At the HSE06 level, Ba4 Ca2 Sr3 (1 0 0) [No. 12] (9.0 Å thin film) shows a theoretical band gap of 0.00 eV.
According to HSE06+D3(BJ), Mo2 Re1 Se8 Ta1 [No. 25] has a theoretical band gap of 0.00 eV.
At the PBEsol level, Mo3 Ta2 V1 [No. 166] shows a theoretical band gap of 0.00 eV.
At the HSE12s level, Y3Cu2Zn4 [C2/m] shows a theoretical band gap of 0.00 eV.
According to HSE06, C1 Si2 (1 0 0) [No. 119] (6.5 Å thin film) has a theoretical band gap of 0.00 eV.
According to r²SCAN, Au1 Ba1 Sc1 (1 0 0) [No. 129] (12.0 Å thin film) has a theoretical band gap of 0.00 eV.
At the rev-vdW-DF2 level, Pt1 S6 Sn2 [No. 148] shows a theoretical band gap of 1.20 eV.
At the HSE12s level, a (10-10) film of Au1 Ir2 Mg3 Y3 (thickness ≈ 13 Å, indices referred to the ordered cell, Sc substituted for the outermost Y) shows a theoretical band gap of 0.00 eV.
At the HSE03 level, C1 N3 Nb3 Ti1 [No. 160] shows a theoretical band gap of 0.00 eV.
At the HSE06 level, Ga1 In5 P6 (1 0 0) [No. 5] (12.3 Å thin film) shows a theoretical band gap of 1.86 eV.
At the HISS level, Au1 Bi8 Ni3 (0001) [No. 148] (3.7 Å thin film) shows a theoretical band gap of 0.00 eV.
At the r²SCAN level, C3 Cr2 Y2 (0 1 0) [No. 12] (5.0 Å thin film) shows a theoretical band gap of 0.00 eV.
At the HSE06 level, Co1 Cu1 Ni1 Ti1 [No. 99] shows a theoretical band gap of 0.00 eV.
According to PBEsol, Co1 Cu4 Ni1 (11-20) [No. 166] (5.7 Å thin film) has a theoretical band gap of 0.00 eV.
At the HISS level, Al4 Cu2 Ti3 (0 1 0) [No. 12] (8.5 Å thin film) shows a theoretical band gap of 0.00 eV.
According to TASK, Al3 Ga2 P3 Sb2 [No. 44] has a theoretical band gap of 1.65 eV.